DFT results

r2SCAN run on orthorhombic FePd6Al in Cmmm finished: mean Bader charge (Fe) = 0.84 e, mean Bader charge (Pd) = -0.46 e, mean Bader charge (Al) = 1.90 e
r2SCAN run on rhombohedral WMo3 in R-3m finished: mean Bader charge (W) = -0.17 e, mean Bader charge (Mo) = 0.06 e
r2SCAN run on orthorhombic Sr4Hf3O10 in Cmce finished: mean Bader charge (Sr) = 1.61 e, mean Bader charge (Hf) = 2.67 e, mean Bader charge (O) = -1.45 e
r2SCAN run on orthorhombic Y2AgSi3 in Imm2 finished: mean Bader charge (Y) = 1.67 e, mean Bader charge (Ag) = -1.03 e, mean Bader charge (Si) = -0.77 e
r2SCAN run on trigonal Ba3ScSn2O9 in P-3m1 finished: mean Bader charge (Ba) = 1.58 e, mean Bader charge (Sc) = 2.10 e, mean Bader charge (Sn) = 2.57 e, mean Bader charge (O) = -1.33 e
r2SCAN run on tetragonal YNi2Ga2 in P4/nmm finished: mean Bader charge (Y) = 1.76 e, mean Bader charge (Ni) = -0.70 e, mean Bader charge (Ga) = -0.18 e
r2SCAN run on Sc5Ga5Al2 in C2/m finished: mean Bader charge (Sc) = 1.39 e, mean Bader charge (Ga) = -1.59 e, mean Bader charge (Al) = 0.51 e
r2SCAN run on orthorhombic ScNbSb in Pnma finished: mean Bader charge (Sc) = 1.45 e, mean Bader charge (Nb) = 0.21 e, mean Bader charge (Sb) = -1.65 e
r2SCAN run on orthorhombic La4Ge3Si in Pmm2 finished: mean Bader charge (La) = 1.23 e, mean Bader charge (Ge) = -1.25 e, mean Bader charge (Si) = -1.20 e
r2SCAN run on cubic Ba3Au4Al4 in I-43m finished: mean Bader charge (Ba) = 1.24 e, mean Bader charge (Au) = -2.31 e, mean Bader charge (Al) = 1.38 e
r2SCAN run on rhombohedral Sc3Hf5P8 in R-3m finished: mean Bader charge (Sc) = 1.65 e, mean Bader charge (Hf) = 1.85 e, mean Bader charge (P) = -1.77 e
r2SCAN run on orthorhombic Mn3Al in Pmmm finished: mean Bader charge (Mn) = -0.15 e, mean Bader charge (Al) = 0.44 e
r2SCAN run on cubic P2SeO7 in Pa-3 finished: mean Bader charge (P) = 3.91 e, mean Bader charge (Se) = 2.27 e, mean Bader charge (O) = -1.44 e
r²SCAN+U+rVV10 run on PbMnIn2I6 in R3 finished: mean Bader charge (Pb) = 1.02 e, mean Bader charge (Mn) = 1.22 e, mean Bader charge (In) = 0.66 e, mean Bader charge (I) = -0.59 e
r2SCAN run on monoclinic Mg3MnSe4 in P2/c finished: mean Bader charge (Mg) = 1.69 e, mean Bader charge (Mn) = 1.22 e, mean Bader charge (Se) = -1.57 e
r²SCAN+rVV10 run on orthorhombic RbHg2F in Cmcm finished: mean Bader charge (Rb) = 0.86 e, mean Bader charge (Hg) = 0.01 e, mean Bader charge (F) = -0.88 e
r²SCAN+rVV10 run on monoclinic K2Rh2USe6 in C2/m finished: mean Bader charge (K) = 0.80 e, mean Bader charge (Rh) = 0.35 e, mean Bader charge (U) = 1.93 e, mean Bader charge (Se) = -0.71 e
r2SCAN run on tetragonal Zn2SnS4 in I-42m finished: mean Bader charge (Zn) = 0.96 e, mean Bader charge (Sn) = 1.60 e, mean Bader charge (S) = -0.88 e
r2SCAN run on tetragonal V2Pd9Sb in P4/mmm finished: mean Bader charge (V) = 1.27 e, mean Bader charge (Pd) = -0.35 e, mean Bader charge (Sb) = 0.63 e
r2SCAN run on hexagonal MoOs3 in P63/mmc finished: mean Bader charge (Mo) = 0.96 e, mean Bader charge (Os) = -0.32 e
r2SCAN run on tetragonal YAl6 in P4/nbm finished: mean Bader charge (Y) = 1.50 e, mean Bader charge (Al) = -0.15 e
r2SCAN run on tetragonal La2CuZn3Ge4 in P-4m2 finished: mean Bader charge (La) = 1.53 e, mean Bader charge (Cu) = -0.18 e, mean Bader charge (Zn) = 0.04 e, mean Bader charge (Ge) = -0.75 e
r²SCAN+rVV10 run on monoclinic Sn4Se3S in P2/c finished: mean Bader charge (Sn) = 0.95 e, mean Bader charge (Se) = -0.91 e, mean Bader charge (S) = -1.04 e
r²SCAN+U run on RbMgPuCl6 in P-31c finished: mean Bader charge (Rb) = 0.90 e, mean Bader charge (Mg) = 1.75 e, mean Bader charge (Pu) = 2.07 e, mean Bader charge (Cl) = -0.79 e